First-principles data

Q: What does r2SCAN give for Ba4MgSi2N6 (Fddd) (calculated at 600 K)?
A: The lattice thermal conductivity is 1.7 W/(m K), the isotopically pure lattice thermal conductivity is 1.7 W/(m K), the lattice thermal conductivity in 100 nm grains is 1.6 W/(m K), the lattice thermal diffusivity is 0.78 mm²/s, the isochoric heat capacity is 2.17 MJ/(m³ K) and the heat capacity weighted anharmonic linewidth percent of frequency is 5.3.

Q: What does r²SCAN+rVV10 give for antimony sulfide bromide (Pnma) (calculated at 300 K)?
A: The lattice thermal conductivity is 1.3 W/(m K), the isotopically pure lattice thermal conductivity is 1.3 W/(m K), the lattice thermal conductivity in 100 nm grains is 1.1 W/(m K), the lattice thermal diffusivity is 0.91 mm²/s, the isochoric heat capacity is 1.46 MJ/(m³ K) and the heat capacity weighted anharmonic linewidth percent of frequency is 5.3.

Task: estimate the r2SCAN result for Rb2LiAsO4 (Cmc21) (calculated at 300 K).
Answer: lattice thermal conductivity 0.97 W/(m K), isotopically pure lattice thermal conductivity 0.98 W/(m K), lattice thermal conductivity in 100 nm grains 0.90 W/(m K), lattice thermal diffusivity 0.50 mm²/s, isochoric heat capacity 1.95 MJ/(m³ K) and heat capacity weighted anharmonic linewidth percent of frequency 5.2

Q: What does r2SCAN give for the yttrium copper sulfide YCuS2 (P212121) (calculated at 300 K)?
A: The lattice thermal conductivity (a) is 1.2 W/(m K), the lattice thermal conductivity (b) is 0.92 W/(m K) and the lattice thermal conductivity (c) is 1.1 W/(m K).

Task: estimate the r2SCAN result for Ba2Cu(AsO4)2 (C2/m) (calculated at 600 K).
Answer: lattice thermal conductivity (a) 1.2 W/(m K), lattice thermal conductivity (b) 1.4 W/(m K) and lattice thermal conductivity (c) 1.1 W/(m K)

Task: estimate the r²SCAN+U result for GaGeMoO6 (P42nm) (at 600 K).
Answer: lattice thermal conductivity (a) 7.7 W/(m K), lattice thermal conductivity (b) 7.7 W/(m K) and lattice thermal conductivity (c) 8.3 W/(m K)

Q: What does r²SCAN+U give for nickel(II) chromite (Ima2) (calculated at 600 K)?
A: The lattice thermal conductivity is 7.2 W/(m K), the isotopically pure lattice thermal conductivity is 7.2 W/(m K), the lattice thermal conductivity in 100 nm grains is 5.4 W/(m K), the lattice thermal diffusivity is 1.9 mm²/s, the isochoric heat capacity is 3.68 MJ/(m³ K) and the heat capacity weighted anharmonic linewidth percent of frequency is 1.7.

Task: estimate the r2SCAN result for the nickel platinum silicide Ni3PtSi4 (P21/m) (calculated at 600 K) (remark: metallic, and in good metals electrons carry most of the heat; by r2SCAN, their part is 44 W/(m K) at 300 K; the lattice part leaves out scattering by electrons, so may be too high).
Answer: lattice thermal conductivity (a) 2.4 W/(m K), lattice thermal conductivity (b) 2.8 W/(m K) and lattice thermal conductivity (c) 2.4 W/(m K)

Task: estimate the r2SCAN result for intermetallic NbPt3 (Pmmn) (calculated at 300 K) (remark: metallic, and in good metals electrons carry most of the heat; the lattice part leaves out scattering by electrons, so may be too high).
Answer: lattice thermal conductivity 4.8 W/(m K), isotopically pure lattice thermal conductivity 4.8 W/(m K), lattice thermal conductivity in 100 nm grains 3.6 W/(m K), lattice thermal diffusivity 1.9 mm²/s, isochoric heat capacity 2.55 MJ/(m³ K) and heat capacity weighted anharmonic linewidth percent of frequency 1.1

Task: estimate the r²SCAN+U result for the lithium iron fluoride LiFe2F6 (P42nm) (calculated at 300 K).
Answer: lattice thermal conductivity (a) 3.5 W/(m K), lattice thermal conductivity (b) 3.5 W/(m K) and lattice thermal conductivity (c) 2.7 W/(m K)

Task: estimate the r²SCAN+rVV10 result for Ba2SiTe2Se2 (P21/m) (calculated at 600 K).
Answer: lattice thermal conductivity (a) 0.52 W/(m K), lattice thermal conductivity (b) 0.70 W/(m K) and lattice thermal conductivity (c) 0.57 W/(m K)

Task: estimate the r2SCAN result for Zn2P2S7 (C2) (calculated at 600 K).
Answer: lattice thermal conductivity (a) 2.7 W/(m K), lattice thermal conductivity (b) 1.8 W/(m K) and lattice thermal conductivity (c) 2.3 W/(m K)

Q: What does r2SCAN give for neodymium aluminium borate (R32) (calculated at 300 K)?
A: The lattice thermal conductivity (a) is 10 W/(m K), the lattice thermal conductivity (b) is 10 W/(m K) and the lattice thermal conductivity (c) is 9.5 W/(m K).

Task: estimate the r²SCAN+rVV10 result for BaMnSbF (P4/nmm) (calculated at 300 K).
Answer: lattice thermal conductivity 5.8 W/(m K), isotopically pure lattice thermal conductivity 5.9 W/(m K), lattice thermal conductivity in 100 nm grains 3.9 W/(m K), lattice thermal diffusivity 3.6 mm²/s, isochoric heat capacity 1.63 MJ/(m³ K) and heat capacity weighted anharmonic linewidth percent of frequency 1.2

Task: estimate the r²SCAN+rVV10 result for chalcopyrite-ordered Ga2SbAs (calculated at 600 K).
Answer: lattice thermal conductivity (a) 10 W/(m K), lattice thermal conductivity (b) 10 W/(m K) and lattice thermal conductivity (c) 9.0 W/(m K)

Task: estimate the r2SCAN result for BaMn2AsP (I4mm) (calculated at 300 K).
Answer: lattice thermal conductivity 4.5 W/(m K), isotopically pure lattice thermal conductivity 4.5 W/(m K), lattice thermal conductivity in 100 nm grains 3.2 W/(m K), lattice thermal diffusivity 2.6 mm²/s, isochoric heat capacity 1.74 MJ/(m³ K) and heat capacity weighted anharmonic linewidth percent of frequency 1.1

Q: What does r2SCAN give for the beryllium tin nitride BeSnN2 (I-42d) (calculated at 300 K)?
A: The lattice thermal conductivity is 26 W/(m K), the isotopically pure lattice thermal conductivity is 29 W/(m K), the lattice thermal conductivity in 100 nm grains is 12 W/(m K), the lattice thermal diffusivity is 11 mm²/s, the isochoric heat capacity is 2.46 MJ/(m³ K) and the heat capacity weighted anharmonic linewidth percent of frequency is 0.49.

Q: What does r2SCAN give for the lithium calcium aluminum nitride LiCaAlN2 (P21/c) (calculated at 300 K)?
A: The lattice thermal conductivity is 9.9 W/(m K), the isotopically pure lattice thermal conductivity is 10 W/(m K), the lattice thermal conductivity in 100 nm grains is 6.2 W/(m K), the lattice thermal diffusivity is 3.8 mm²/s, the isochoric heat capacity is 2.59 MJ/(m³ K) and the heat capacity weighted anharmonic linewidth percent of frequency is 1.3.

Task: estimate the r²SCAN+rVV10 result for BaCdSbF (P4/nmm) (calculated at 300 K).
Answer: lattice thermal conductivity 2.5 W/(m K), isotopically pure lattice thermal conductivity 2.5 W/(m K), lattice thermal conductivity in 100 nm grains 1.7 W/(m K), lattice thermal diffusivity 1.6 mm²/s, isochoric heat capacity 1.57 MJ/(m³ K) and heat capacity weighted anharmonic linewidth percent of frequency 2.8

Task: estimate the r2SCAN result for SbO(AsO4) (C2/c) (calculated at 300 K).
Answer: lattice thermal conductivity (a) 7.8 W/(m K), lattice thermal conductivity (b) 7.6 W/(m K) and lattice thermal conductivity (c) 12 W/(m K)

Q: What does r2SCAN give for the lanthanum gadolinium oxide La3Gd5O12 (I212121) (calculated at 300 K)?
A: The lattice thermal conductivity is 6.6 W/(m K), the isotopically pure lattice thermal conductivity is 6.6 W/(m K), the lattice thermal conductivity in 100 nm grains is 3.6 W/(m K), the lattice thermal diffusivity is 3.1 mm²/s, the isochoric heat capacity is 2.11 MJ/(m³ K) and the heat capacity weighted anharmonic linewidth percent of frequency is 2.0.

Q: What does r²SCAN+U give for CuNi3O4 (Cmmm) (at 600 K)?
A: The lattice thermal conductivity (a) is 8.3 W/(m K), the lattice thermal conductivity (b) is 5.2 W/(m K) and the lattice thermal conductivity (c) is 9.5 W/(m K).

Q: What does r²SCAN+U give for MgAlCrO4 spinel (Imma) (calculated at 600 K)?
A: The lattice thermal conductivity (a) is 16 W/(m K), the lattice thermal conductivity (b) is 18 W/(m K) and the lattice thermal conductivity (c) is 18 W/(m K).

Task: estimate the r2SCAN result for wurtzite beryllium telluride (P63mc) (calculated at 300 K).
Answer: lattice thermal conductivity (a) 61 W/(m K), lattice thermal conductivity (b) 61 W/(m K) and lattice thermal conductivity (c) 58 W/(m K)